Zr2V3Ir in P63/mmc
functional: PET-OMAD-S (machine-learned potential)
incompressibility: 157 GPa

Zn4BeS5 in R3m, no. 160
functional: PET-MAD-S 1.6 (machine-learned potential)
incompressibility: 78 GPa

AuRb4KO2Te in P4/mmm, no. 123
functional: DFT-r2SCAN
incompressibility: 23 GPa

PdIrLa in Imma, no. 74
functional: DFT-PBEsol
incompressibility: 158 GPa

TiCdInCl6 in P312, no. 149
functional: DFT-PBEsol
incompressibility: 19 GPa

BiSnPt2 in P-6m2, no. 187
functional: SevenNet-l3i5 (machine-learned potential)
incompressibility: 115 GPa

Cd4Zn2S5Se in P1, no. 1
functional: DFT-PBEsol
incompressibility: 64 GPa

ordered Zr0.25Ti0.75CoNiZn in I222, no. 23
functional: SevenNet-0 (machine-learned potential)
remark: doubtful: it relaxed to a cell whose proportions differ from the given one's by over 8%
incompressibility: 164 GPa

PbCdAsSb in Cm, no. 8
functional: PET-OMat-S (machine-learned potential)
incompressibility: 34 GPa

Al3TiRh6Ir6 in Fmm2, no. 42
functional: PET-OMAD-S (machine-learned potential)
incompressibility: 258 GPa

ordered LaRu2Al0.5In1.5B in I4mm, no. 107
functional: PET-MAD-S 1.6 (machine-learned potential)
incompressibility: 115 GPa

MnMgCd6S4Se4 in P2/m, no. 10
functional: PET-OMat-S (machine-learned potential)
incompressibility: 64 GPa

Cu4AgCo in P4mm, no. 99
functional: EAM (force field)
incompressibility: 117 GPa

Bi2AuSb in R-3m, no. 166
functional: DFT-PBEsol
incompressibility: 70 GPa

LuYN2 in P-3m1, no. 164
functional: SG4
incompressibility: 176 GPa

CuAu2Te4 in C2/m
functional: DFT-PBEsol
incompressibility: 83 GPa

In2Cd2AgNaS6 in Pm, no. 6
functional: DFT-PBEsol
incompressibility: 52 GPa

IrCaB in C2/m, no. 12
functional: DFT-PBEsol
incompressibility: 103 GPa

NiMn3Se6 in R-3, no. 148
functional: MACE-MPA-0 (machine-learned potential)
incompressibility: 44 GPa

Sc2SbTe in R-3m
functional: PET-MAD-S 1.6 (machine-learned potential)
incompressibility: 61 GPa

InKCl3 in R-3, no. 148
functional: SOGGA
incompressibility: 19 GPa

NbZrHf2N4 in I-4m2, no. 119
functional: DFT-PBEsol
incompressibility: 290 GPa

MnAlSi in Pnma
functional: DFT-PBEsol
incompressibility: 186 GPa

BiNb2Zr2Sb in Cmcm, no. 63
functional: DFT-HSE06
incompressibility: 132 GPa